Calculations on La2Bi12O26Te5Se2 in Fmm2, #42 with DFT-HSE06 yield a computed E_g^dir of 1.76 eV.

With DFT-PBEsol, we obtain for In8AsO8 in Fm-3m a crystallographic density D_x of 6.39 g cm⁻³, an E_hull (compound itself excluded from the hull) of 181 meV per atom and a Fermi-level density of states of 0.38 per eV per atom.

With Eliashberg theory (on r2SCAN's linear response, with PBEsol's spin-orbit correction), we obtain for HfScN2 in R-3m, #166 a λ⟨ω²⟩ (r2SCAN, with any SOC correction) of 979 meV² and an ω_log of 37.6 meV.

Calculations on ZnHgTe2 in Ibam, #72 with an optimally tuned hybrid (PBE-based) yield a tuned short-range Hartree–Fock exchange fraction of 30.4 % and a WF spread Ω for the orbital used to tune the hybrid of 3.54 Å².

With DFT-r2SCAN, we obtain for aluminum in P6_3/mmc, #194 an imaginary part of the interband dielectric function averaged over 800–2500 nm of 96.4, an average 700–1350 nm optical absorption per particle volume for a small spherical nanoparticle in water of 0.7 μm² per μm³ and an average 400–700 nm optical absorption per particle volume for a small spherical nanoparticle in water of 2.7 μm² per μm³.

With DFT-r2SCAN, we obtain for the (110) surface of Pt6AlSn in Fm-3m a surface energy σ of 1.8 J m-2.

With DFT-r2SCAN, we obtain for zinc-blende indium nitride a shear modulus of 55 GPa and a Young's modulus E of 145 GPa.

With derived from AMSET without the carriers' screening of phonons (r2SCAN's bands fitted to HSE06's, with spin-orbit coupling), and from the phonons' Boltzmann equation (r2SCAN+rVV10), we obtain for Au2SbAsTe2 in P2_1/c, #14 (temperature: 300) a maximum n-type thermoelectric figure of merit at 600 K (κ_L scaled from 300 K) of 2.70.